Computed values

| Compound | Symmetry | Method | Maximum electromechanical coupling coefficient k_t² [%] | d33,max [pC/N] | Highest longitudinal piezoelectric stress constant [C/m2] | Maximum effective transverse piezoelectric coefficient e31,f [C/m2] | Maximum longitudinal piezoelectric voltage coefficient [mV m/N] | Maximum energy harvesting figure of merit e31,f²/ε [GPa] |
|---|---|---|---|---|---|---|---|---|
| Ba3Sr2CaO6 | Pmm2, No. 25 | DFT (r2SCAN) | 5.1 | 13.5 | 1.36 | 0.90 | 47.6 | 2.9 |